Simulation summary

gaseous [LiCl]2, name: lithium chloride dimer; binary-encounter-Bethe (BEB) theory on G0W0 levels//ωB97X-D3(BJ) (remark: not checked against measurements); ⟨σ<sub>ion</sub> v⟩ for Maxwellian electrons at kT_e = 2 eV 3.4e-16 m³/s; ⟨σ<sub>ion</sub> v⟩ for Maxwellian electrons at kT_e = 3 eV 2.9e-15 m³/s; ⟨σ<sub>ion</sub> v⟩ for Maxwellian electrons at kT_e = 5 eV 1.8e-14 m³/s; ⟨σ<sub>ion</sub> v⟩ for Maxwellian electrons at kT_e = 10 eV 8.8e-14 m³/s
otherwise hydrogen-covered AlN(0001) surface, reaction C2H5* → H* + C2H4(g) (β-hydride elimination; the group's β H atom goes to a surface Al atom that is two bonds from its site) at two neighbouring top atoms (Al-C2H5 and Al-H), θ(H) = 3/4, in-plane cell area 1.00 nm²; transition-state theory on rev-vdW-DF2//r²SCAN+rVV10 (remark: not checked against measurements; the products lie above the transition state); log₁₀ of the first-order rate constant for barrier crossing at 1100 °C, in s⁻¹ 10.5; log₁₀ of the first-order rate constant for barrier crossing at 1350 °C, in s⁻¹ 11.0; log₁₀ of the first-order rate constant for barrier crossing at 1600 °C, in s⁻¹ 11.4
InGaZnO<sub>4</sub> (IGZO) (P2/m), vanadium-for-gallium substitution, Ga and Zn ordered in rows, charge 0, spin 1, about Cs symmetry, nucleus: Zn with 4 O at 1.98 to 2.00 Å, 3.18 Å from the atom with the most spin, mean of 2 alike; DFT-HSE06 (remark: the isotropic part lacks core polarization); ⁶⁷Zn Fermi contact parameter a 4.07 MHz; ⁶⁷Zn anisotropic hyperfine constant b (A∥ = a + 2b) 0.17 MHz
HBr-treated bixbyite Y<sub>2</sub>O<sub>3</sub>(111) (bare before treatment, 9.3 HBr/nm² adsorbed), surface area of 1.94 nm² per cell; rev-vdW-DF2//r²SCAN+rVV10 (remark: a rebuilt layer, which a real surface needn't reach); change in vacuum level on surface modification, aligned to the potential in the slab interior 1.17 eV
near-interface Ge dangling bond with three Ge back-bonds at GeO<sub>2</sub>/Ge(001), 0.9 Å into the Ge from interface 1, total charge 0, reaction: Ge-Cl + H2O → Ge-OH + HCl; r²SCAN+rVV10 (remark: one path at one site in one model; not checked against measurements); initial-state energy E<sub>IS</sub> referenced to the isolated neutral passivated dangling bond and H<sub>2</sub>O(g) -0.49 eV; energy of the activated complex (ref. charge-neutral passivated site alone and free H<sub>2</sub>O) 0.48 eV
4H-silicon carbide, arsenic-for-silicon substitution paired with a vanadium-for-silicon substitution, Si_h–Si_k site pair, M(q = +1) = 1 μ_B, M(q = 0) = 2 μ_B; DFT-r2SCAN (remark: this method missed its lab check); charge-state transition level (1+/0) referenced to the VBM 1.33 eV; charge-state transition level (1+/0) under the CBM 1.28 eV
atomic H on the Ni-terminated δ-Ni2Si(100) surface, axes b < a < c, the most weakly bound atom of an adsorbed layer of 9.6 H atoms/nm² (5 per cell), with the others left on the surface, most stable site; rev-vdW-DF2 (remark: metastable, as a structure with two adatoms bonded lies lower); lowest of the three H normal-mode frequencies in a rigid host 415 cm⁻¹; H vib. freq. (fixed host, 2nd highest of 3 modes) 1095 cm⁻¹; highest of the three vibrational frequencies of H (host atoms fixed) 1530 cm⁻¹
Ru_i in amorphous GeSe, total charge +2, E<sub>F</sub> halfway between the band edges, sample mean over cells with the metal at each cell's lowest-energy site; HSE06 on r²SCAN geometries (remark: not checked against measurements; a learned potential made the glass; the glass settled further in some cells); solution energy referenced to the isolated Ru atom -5.67 eV
Ga_Si point defect close to the interface of amorphous SiO<sub>2</sub> on amorphous InGaZnO<sub>4</sub>, 1.0 Å into the amorphous SiO2 from interface 2, at a site bonded to 4 O, Fermi level at the VBM of amorphous InGaZnO4, against α-Ga and Si; DFT-HSE06 (remark: one site in one model; a hybrid's energy for a metal is a doubtful reference; not checked against measurements); E<sub>form</sub>(q = +1) 3.62 eV; E<sub>form</sub>(q = 0) 5.20 eV; E<sub>form</sub>(q = -1) 5.84 eV
gas-phase dissociative ionization e⁻ + BCl2(NEt2) → BCl2⁺ + NEt2 + 2 e⁻; CCSD(T)//ωB97X-D3(BJ) (remark: not checked against measurements); E<sub>th</sub> (thermochemical, 0 K) 12.76 eV
clean Al(111), C atom (in C5H5; bonded to H and 2 C, and to Al of the surface) of the adsorbed product of the step RuCp2 → Ru(C5H5)* + C5H5*, adsorption density 0.91 nm⁻²; PBEsol ΔSCF on r²SCAN+rVV10 geometries (remark: its lab check passed, but had no case like this; the product may have lower forms); C 1s core-level binding energy relative to E<sub>F</sub> (calibrated against one experimental peak) 284.34 eV
polar orthorhombic (Pca21) ZrO2 with Sr on 6.25% of the cation sites and Mo on 6.25% of the cation sites, stress-free, one quasi-random Zr28Sr2Mo2O64 cell, uniform polarization reversal through the tetragonal structure; DFT (LDA) (remark: not checked against measurements); energy offset of the reversed-polarization state from the starting state, without dopant migration -10.9 meV per formula unit; spontaneous polarization P<sub>s</sub> (half the switched charge along c) 53.7 μC/cm²
Ir at the coincidence boundary between Cu (111) and Ru (0001), solute coverage 1 atom per 0.72 nm², 13:12 coincidence cell, 16.1° rotation, Ru strained -2.7% and -2.7%; DFT-PBEsol (remark: the same calculation in r2SCAN missed its lab check; an idealized interface, with no sites tried inside the Ru; the conductor would break within itself first); Δ(2γ_int) per solute atom in the Rice-Wang model, solute on the Cu fracture surface (negative = embrittling) 0.40 eV
gas-phase dissociative ionization e⁻ + GaCl2(hfac) → GaCl2⁺ + hfac + 2 e⁻, hfac: hexafluoroacetylacetonato; ωB97M-V//ωB97X-D3(BJ) (remark: not checked against measurements); E<sub>th</sub> (thermochemical, 0 K) 12.49 eV
Al<sub>3</sub>Sc (scandium trialuminide) (Pm-3m), suspended (110)-oriented film, 1.3 nm in thickness,, conduction along [1-10] at 300 K, ordered array of 4.2 fluorine adatoms per nm² on the upper face of 9 atomic layers ending in aluminum on both sides; RPBE on rescaled r²SCAN geometries (remark: not checked against measurements); ballistic conductance normalised to width 7.63 G₀/nm; area-normalized ballistic conductance 0.449 ×10¹⁵ S/m²; conductance per unit cross section relative to bulk in the ballistic limit 0.799; σ/σ<sub>bulk</sub> (same constant τ) 0.471; ballistic conductance normalised by that of the bare film for the same transport direction 1.05
clean Si(001)-(2×1) apart from the reaction site, reaction F* + H* → HF(g) (recombinative desorption) at facing atoms of two dimer rows (Ge-F and Ge-H), A = 2.36 nm² per surface cell; r²SCAN+rVV10 (remark: this method missed its lab check on barriers; a state with two lone dangling bonds may have a lower, spin-polarized form); activation barrier 1.89 eV; barrier for the back reaction of the adsorbed products 0.74 eV
amorphous InGaZnO_x (In/Ga/Zn molar ratio 4/1/1), O atom (bonded to 2 In and 1 Ga; 3.33 Å from the defect) at interstitial H (charge -1; as H on metal; nearest metals Zn at 1.6 Å, In at 1.9 Å, Ga at 2.8 Å, In at 2.9 Å and Ga at 3.0 Å); HSE06 on r²SCAN geometries (remark: such values missed their lab check; a learned potential made the glass; usually not the lowest form at this charge; includes a lasting rearrangement of the glass); nuclear quadrupole coupling constant C_Q of ¹⁷O 2.43 MHz
Ge-substituted 2H-MoTe<sub>2</sub> (P63/mmc, 2.08% of Te replaced, N_Ge = 5.4×10²⁰ cm⁻³), ordered uncharged dopants in a bulk layered crystal, r2SCAN+rVV10-optimized lattice of the undoped material, spin-orbit effects ignored; r²SCAN on r²SCAN+rVV10 geometries (remark: not checked against measurements); height of the K conduction valley above the conduction band minimum, undoped host 0.139 eV; change on doping in the energy of the conduction valley at K relative to the band edge 0.003 eV; energy of the K valence-band valley below the valence-band maximum in the undoped host 0.071 eV; doping-induced change in the K valence valley depth beneath the valence band top 0.002 eV
AlF<sub>3</sub> (aluminum fluoride), F primary knock-on atom (PKA), α-AlF<sub>3</sub>, 2 Al neighbours, 176-atom supercell at 0 K, PKA ≈3° off a bond axis pointing away from that neighbour, 29° from the closest bond direction, 57° from c, impact parameter 0.8 Å with the F atom 5.0 Å ahead; r²SCAN molecular dynamics; maximum excursion d<sub>max</sub> of the primary knock-on atom (PKA) following a recoil of 35.7 eV 3.63 Å; maximum excursion d<sub>max</sub> of the primary knock-on atom (PKA) following a recoil of 39.1 eV 3.87 Å; maximum excursion d<sub>max</sub> of the primary knock-on atom (PKA) following a recoil of 42.8 eV 3.99 Å
hydroxylated m-HfO<sub>2</sub>(-111) with terminal and bridging OH coverages of 2.3 and 2.3 nm⁻², surface Hf atom (bonded to 6 O, and to Si of the adsorbate; 1.5 Å below the adsorbate-free surface's top heavy atom) beside intact adsorbed SiH2, adsorption density 0.76 nm⁻²; PBEsol ΔSCF on r²SCAN+rVV10 geometries (remark: its lab check passed, but had no case like this; its calibration, in a metal, may not carry over; less sure for a transition metal in a compound); Hf 4f7/2 binding energy (referenced to the vacuum level of the adsorbate-free surface, calibrated to one measured line) 20.64 eV
α-cristobalite SiO<sub>2</sub>(101) with a single-silanol density of 4.9 nm⁻², band of the umbrella of CH3 bonded to Si (3 modes per cell) at the reacting site before the step O-SiMe3* + SiH(NMe2)3 → O-SiH(NMe2)2* + SiMe3(NMe2) (earlier: SiMe3(NMe2) binds at O-H and loses NMe2 as HNMe2), in-plane cell area of 1.6 nm²; rev-vdW-DF2 (remark: not checked against measurements); per-cell infrared absorption intensity for light polarized normal to the surface 17 km/mol
C (Fd-3m), S on C's site, charge +1, spin 1/2, about C3v symmetry, nucleus: C with 4 C at 1.53 to 1.54 Å, 3.82 Å from the atom with the most spin, mean of 3 alike; DFT-HSE06; ¹³C isotropic hyperfine parameter a<sub>iso</sub> 16.0 MHz; dipolar part of the ¹³C hyperfine interaction, (A∥ − A<sub>iso</sub>)/2 1.27 MHz; spin-up minus spin-down electron count in the atom's Voronoi cell 0.011 electrons; atomic s spin population ρ<sub>s</sub> (PAW sphere) 0.002 electrons; site-projected net spin of p character (PAW sphere) 0.006 electrons
VN (vanadium nitride) (P-6m2), germanium diffusion by exchange with a vacancy, on the V sublattice, in a pair with one V vacancy; DFT-r2SCAN (remark: not checked against measurements; a structure wasn't relaxed in its final electronic state); impurity–vacancy binding energy (positive if attractive) 0.54 eV
GaN(10-10), with one NH2 on each top Ga and one H on each top N, surface N atom (bonded to 3 H and Ga; donating an H bond to N, donating an H bond to O; 0.1 Å above the adsorbate-free surface's top heavy atom) beside reacted acetylacetone (enol) (split into C5H7O2 (with no bond to the surface) and H (on N)), coverage 1.01 per nm²; HSE06 ΔSCF on r²SCAN+rVV10 geometries (remark: its lab check passed, but had no case like this; other products may be lower); N 1s binding energy (referenced to the vacuum level of the adsorbate-free surface, calibrated to one measured line) 404.20 eV; ΔE<sub>B</sub>(N 1s) relative to the substrate line 3.01 eV